First-principles data

Q: What does Boltzmann equation in PET-MAD, on a structure that the potential relaxed and DFT didn't give for Na5AgBi2Mg2Cd2O12 (space group P2) (temperature: 300)?
A: The wave-like tunneling fraction of κL at 300 K from the Boltzmann transport equation with a machine learning potential is 17.08 %, the 4ph share of the total scattering rate of heat-carrying phonons at 300 K (phonon BTE with an ML potential) is 6.5 %, the phonon mean-free-path at a normalised accumulated thermal conductivity of 0.5 at 300 K (Peierls–Boltzmann equation, ML interatomic potential) is 25.4 nm, the κph(300 K) along a from Boltzmann transport with a machine-learned force field is 2.99 W/(m K), the lattice contribution to the thermal conductivity along b at 300 K (Boltzmann transport, ML interatomic potential) is 2.14 W/(m K) and the c-axis κ_lat at 300 K from Boltzmann transport with a machine-learned force field is 2.24 W/(m K).

Q: What does Boltzmann equation in PET-OMat, on a structure that the potential relaxed and DFT didn't give for Mg3 Mn3 Ni2 O8 (space group R-3m, No. 166) (temperature: 300) (remark: without scattering by spins)?
A: The lattice contribution to the thermal conductivity along b at 300 K (Boltzmann transport, ML interatomic potential) is 10.03 W/(m K) and the c-axis κ_lat at 300 K from Boltzmann transport with a machine-learned force field is 9.74 W/(m K).